DFT results

Crystal	Space group	Case	Functional	Remark	Bulk modulus [GPa]
Ga7 P5 Sb2	R3m	-	GFN1-xTB (tight binding)	-	65
Ga2 La1 Zn4	Cmmm	at 5 GPa	r2SCAN	-	104
Fe2 Ni3 Pt1 V2	I4mm	on the lattice of Mn2Fe2PtNi3	PBEsol	-	258
Ga1 In1 Sb2	P3m1	-	PET-OMat-S (machine-learned potential)	-	39
ZrSe	P63/mmc	-	PBEsol	-	131
3R-silver indium oxide	-	-	r2SCAN	-	126
As2 Bi4 Te3	P-3m1	-	SevenNet-l3i5+D3(BJ) (machine-learned potential)	-	46
Pb7 Sc3	Cmmm	-	r2SCAN	-	57
Ba5 In1	P4/mmm	-	PBEsol	-	10
Mg2Ti4CN	P-3m1	-	PET-OMAD-S (machine-learned potential)	-	94
Co2 Mg1 Sn1	P4/mmm	-	MACE-MPA-0 (machine-learned potential)	-	111
Ga1 Mn6 Pb5 Zr1	P-6m2	-	SevenNet-l3i5 (machine-learned potential)	not the ground state	67